Compound	Space group	Case	Functional	Remark	Result
Cd3BeS4	P-43m	S vacancy	r²SCAN with HSE06 band edges	-	transition level above valence band (+2/0) 1.11 eV; transition level below conduction band (+2/0) 1.64 eV
TaRuAs	F-43m	N on As's site	HSE06	-	transition level above valence band (0/-1) 0.64 eV; transition level below conduction band (0/-1) 0.69 eV; transition level above valence band (-1/-2) 0.84 eV; transition level below conduction band (-1/-2) 0.49 eV; transition level above valence band (-2/-3) 1.14 eV; transition level below conduction band (-2/-3) 0.19 eV
Sn₂BeMgP₄	I4̄, tetragonal	Hᵢ	HSE06	-	transition level above valence band (+1/-1) 1.29 eV; transition level below conduction band (+1/-1) 0.59 eV
Pt₃Mg₂O₈	C2/m, monoclinic	Al(Mg)	DD-RSH-CAM	-	transition level above valence band (+1/0) 2.49 eV; transition level below conduction band (+1/0) 1.64 eV; transition level above valence band (0/-1) 3.10 eV; transition level below conduction band (0/-1) 1.03 eV
Ca2B6O11	P21/c	V on Ca's site	HSE06	-	transition level above valence band (+2/+1) 0.12 eV; transition level below conduction band (+2/+1) 7.40 eV; transition level above valence band (+1/0) 2.41 eV; transition level below conduction band (+1/0) 5.12 eV; transition level above valence band (0/-2) 5.91 eV; transition level below conduction band (0/-2) 1.61 eV
InMg₂CuS₄	I4̄2m, tetragonal	Sn(In)	r²SCAN with HSE06 band edges	-	transition level above valence band (+1/0) 1.65 eV; transition level below conduction band (+1/0) 0.75 eV; transition level above valence band (0/-1) 2.05 eV; transition level below conduction band (0/-1) 0.35 eV
ordered InAs₀.₅P₀.₅	I4̄2d, tetragonal	Mg(In)	HSE06	-	transition level above valence band (0/-1) 0.03 eV; transition level below conduction band (0/-1) 0.88 eV
SrZrP₂O₈	P1̄, triclinic	Hᵢ	DD-RSH-CAM	-	transition level above valence band (+1/-1) 5.96 eV; transition level below conduction band (+1/-1) 2.46 eV
beta-Ga₂O₃	C2/m, monoclinic	Mg(Ga)-V(O) complex	r2SCAN	-	transition level above valence band (+1/-1) 2.07 eV
Be₃ZnSe₄	P4̄3m, cubic	Zn(Se)	DD-RSH-CAM	-	transition level above valence band (+2/+1) 1.82 eV; transition level below conduction band (+2/+1) 2.17 eV; transition level above valence band (+1/0) 2.65 eV; transition level below conduction band (+1/0) 1.34 eV; transition level above valence band (0/-1) 2.93 eV; transition level below conduction band (0/-1) 1.07 eV
cristobalite-type BAsO₄	-	Hᵢ	HSE06	further charges may be stable	transition level above valence band (+1/-1) 4.38 eV; transition level below conduction band (+1/-1) 2.48 eV
C₆H₅K₂NaO₇	P1̄, triclinic	V(O), site 2i at 0.41 0.09 0.2	DD-RSH-CAM	further charges may be stable	transition level above valence band (+2/+1) 1.76 eV; transition level below conduction band (+2/+1) 7.55 eV; transition level above valence band (+1/0) 2.50 eV; transition level below conduction band (+1/0) 6.81 eV
BeCN₂	I4̄m2, tetragonal	Hᵢ	HSE06	-	transition level above valence band (+1/-1) 2.07 eV; transition level below conduction band (+1/-1) 2.94 eV
wurtzite ZnO	P6₃mc, hexagonal	N(O)-S(O) complex	r2SCAN	N_O–S_O(+4) may not be converged; N_O–S_O can rearrange into a lower defect	transition level above valence band (+4/+3) -0.61 eV
calcite-type InBO₃	-	N(O)	HSE06	-	transition level above valence band (0/-1) 2.81 eV; transition level below conduction band (0/-1) 1.90 eV
C-type Y₂O₃	-	F(O)-V(O) complex	r2SCAN	at or just beyond a band edge in HSE06	transition level above valence band (-2/-3) 4.96 eV
ordered Cd₀.₇₅Zn₀.₂₅O	Pmn2₁, orthorhombic	V(O), site 4b at 0.23 0.68 0.6	r²SCAN with HSE06 band edges	further charges may be stable	transition level above valence band (+2/0) 1.14 eV; transition level below conduction band (+2/0) 0.17 eV
Zn₄P₆N₁₂S	I4̄3m, cubic	C(N)	HSE06	-	transition level above valence band (+1/0) 0.26 eV; transition level below conduction band (+1/0) 5.56 eV; transition level above valence band (0/-1) 2.40 eV; transition level below conduction band (0/-1) 3.42 eV
kesterite ZnCu₂GeTe₄	-	Al(Ge)	r²SCAN+rVV10 with HSE06 band edges	-	transition level above valence band (0/-1) 0.02 eV; transition level below conduction band (0/-1) 0.53 eV
skutterudite CoAs₃	-	C(As)	r²SCAN with HSE06 band edges	-	transition level above valence band (0/-1) 0.00 eV; transition level below conduction band (0/-1) 0.61 eV
LiGeBO₄	I4̄, tetragonal	V(Ge)	HSE06	-	transition level above valence band (+1/0) 2.13 eV; transition level below conduction band (+1/0) 4.65 eV; transition level above valence band (0/-1) 3.57 eV; transition level below conduction band (0/-1) 3.21 eV; transition level above valence band (-1/-3) 3.69 eV; transition level below conduction band (-1/-3) 3.09 eV
ordered Mg₀.₇₅Hg₀.₂₅S	Pmn2₁, orthorhombic	Hg(S)	DD-RSH-CAM	further charges may be stable	transition level above valence band (+2/0) 2.64 eV; transition level below conduction band (+2/0) 1.42 eV; transition level above valence band (0/-2) 3.77 eV; transition level below conduction band (0/-2) 0.29 eV
ZnCd₂Se₂S	Cmc2₁, orthorhombic	Li(Cd)	HSE06	further charges may be stable	transition level above valence band (0/-1) 0.09 eV; transition level below conduction band (0/-1) 1.93 eV
ZrPtBa₂O₆	Fm3̄m, cubic	Pt(Zr)	HSE06	-	transition level above valence band (-2/-3) 2.87 eV; transition level below conduction band (-2/-3) 0.44 eV; transition level above valence band (-3/-4) 3.07 eV; transition level below conduction band (-3/-4) 0.25 eV